Simulation summary

Formula & Symmetry & Method & Remark & Result \\
\hline
HfAgZn & P-6m2 & HSE & - & volume 17.9 Å³/atom \\
SrSn$_4$Se$_2$S$_3$ & Immm & LDA & doubtful: it includes the strain energy of another functional's geometry & formation energy -0.78 eV/atom \\